First-principles data

With r2SCAN meta-GGA, we obtain for Ca_Na in cubic Ag₃HfNaS₄ (P4̄3m, cubic) (1 in every 4 substituted) a substitution energy E_sub of -0.07 eV.
With DFT (PBEsol), we obtain for the (010) surface of LiAg3Ru2O6 (C2/m) (13.3 Å film) (remark: doubtful: the cell isn't fully relaxed) a work function Φ of 4.99 eV.
Calculations on orthorhombic Al₃As₇In₄ (Imm2, orthorhombic) with HSE06 hybrid DFT yield a calculated largest energy gap near the Fermi level of 1.059 eV and a calculated energy gap between occupied and unoccupied states of 1.059 eV.
With r2SCAN meta-GGA, we obtain for neutral v_O (next to 1 Nb and 1 W) in tetragonal NbO₁₀VW₂ (P4mm, tetragonal) (supercell size: 28 atoms) an average outward breathing displacement of the defect's nearest neighbours of -0.173 Å and a greatest distance moved by any host atom of 0.808 Å.
Calculations on neutral Ir_Ta (14-fold site) in tetragonal IrTa₈ (I4/mmm, tetragonal) (supercell size: 27 atoms) with DFT (PBEsol) yield a near-Fermi-level density of states (DOS, window half-width ≈ 0.4 eV) of 0.827 states/eV per atom.
With HSE06 hybrid DFT, we obtain for SrAg2SnS4 (I222) a volume of 24.3 Å³ per atom.
With HSE06 hybrid DFT, we obtain for a neutral Ga-on-In antisite in InGa2As3 (Pmm2) (24-atom cell) a calculated largest energy gap near the Fermi level of 0.848 eV and a calculated energy gap between occupied and unoccupied states of 0.848 eV.
Calculations on orthorhombic GeLa₂SiZn₂ (C222₁, orthorhombic) with HSE06 hybrid DFT yield a near-Fermi-level density of states (DOS, window half-width ≈ 0.4 eV) of 0.416 states/eV per atom.
With DFT (PBEsol), we obtain for Bi_Mg in orthorhombic GeMgN₂ (Pna2₁, orthorhombic) (1 in every 8 substituted) a substitution energy E_sub of 5.79 eV.
Calculations on the (100) surface of inverse trirutile Cr2WO6 (P42/mnm) (9.1 Å film) with AM05 (remark: not the ground state) yield an ionization potential of 5.30 eV.
Calculations on GaAl4N5 (I-4) with DFT (PBEsol) (remark: without LO-TO splitting) yield a top zone-centre optical mode of 717 1/cm.
Calculations on monoclinic Co₂O₇V₂ (C2/m, monoclinic) with HSEsol yield a total magnetic moment per atom of 0.55 μB/atom.
Calculations on Cl_O in orthorhombic OPScSr (Pmc2₁, orthorhombic) (1 in every 8 substituted) with r2SCAN meta-GGA yield a unit-cell parameter a of 4.728 Å, a b lattice parameter of 6.642 Å, a unit-cell edge length c of 6.128 Å, a mean dopant–neighbour distance over the 2 closest atoms of 2.562 Å and a volume change per atom of 1.278 %.
Calculations on triclinic As₃Ga₆PSb₂ (P1, triclinic) with HSE06 hybrid DFT yield a formation energy per atom of -0.37 eV atom⁻¹.
With r2SCAN meta-GGA, we obtain for N_C (6-fold site) in orthorhombic C₂Cr₃ (Cmcm, orthorhombic) (1 in every 12 substituted) a substitution energy E_sub of -0.90 eV.
With WC, we obtain for orthorhombic BiKMg₂RbSb (Imm2, orthorhombic) a formation energy per atom of -0.60 eV atom⁻¹.